1. Ni at the Σ5 (310)[001] symmetric tilt grain boundary in fcc Al, one solute atom per 1.01 nm²: DFT (PBEsol) (remark: only its sign in r2SCAN was checked against measurements; may depend on the cell's size) solute-induced change in the work of separation per solute atom in the Rice-Wang model, lowest-energy site on either fracture surface (negative = embrittling) 0.74 eV
2. interstitial F at the metastable form of the coincidence interface of Si-terminated NiSi2(111) with N-terminated TiN(111), one solute atom per 0.88 nm², with TiN strained -2.8% and -2.8% to fit a 7:12 surface-cell match at 10.9° rotation: RPBE (remark: the same calculation in r2SCAN missed its lab check; an idealized interface, with no sites tried inside the TiN; the clean interface may be only metastable; the fracture surfaces are metastable; the conductor would break within itself first) Δ(2γ_int) per solute atom in the Rice-Wang model, solute on the NiSi2 fracture surface (negative = embrittling) -2.25 eV
3. F at the Σ9 (114)[1-10] symmetric tilt grain boundary in fcc Cu, one solute atom per 1.08 nm²: DFT (PBEsol) (remark: only its sign in r2SCAN was checked against measurements) solute-induced change in the work of separation per solute atom in the Rice-Wang model, lowest-energy site on either fracture surface (negative = embrittling) -2.30 eV
4. bcc Mo Σ5 (310)[001] symmetrical tilt grain boundary with Ir impurity, Γ = 1/0.78 atoms/nm²: r2SCAN meta-GGA (remark: only its sign was checked against measurements) solute-induced change in the work of separation per solute atom in the Rice-Wang model, lowest-energy site on either fracture surface (negative = embrittling) -0.29 eV, change in the Griffith work of interfacial separation due to the solute (most stable site on either fracture surface) -0.06 J/m2
5. Cr at the Ru(0001)/TiN(111) coincidence interface with Ti-terminated TiN, one solute atom per 1.01 nm², with TiN strained 0.3% and 0.3% to fit a 16:13 surface-cell match at 13.9° rotation: r2SCAN meta-GGA (remark: this method missed its lab check; an idealized interface, with no sites tried inside the TiN; the conductor would break within itself first) solute-induced change in the work of separation per solute atom in the Rice-Wang model, solute on the Ru side after fracture (negative = embrittling) -0.33 eV, change in work of separation per unit area (solute on the Ru fracture surface) -0.05 J/m2
6. bcc W Σ5 (210)[001] symmetrical tilt grain boundary with Ti impurity, Γ = 1/0.90 atoms/nm²: DFT (PBEsol) (remark: only its sign in r2SCAN was checked against measurements) solute-induced change in the work of separation per solute atom in the Rice-Wang model, lowest-energy site on either fracture surface (negative = embrittling) -0.72 eV